Calculated properties

r²SCAN gives C solute atom at the Σ9 (114) symmetric tilt grain boundary about the [1-10] axis in body-centred cubic W (0.85 nm² per solute atom) (remark: not checked against measurements) a free surface segregation energy of an interstitial solute relative to bulk W, solute left in place on cleaving (< 0 when bound) of -2.89 eV.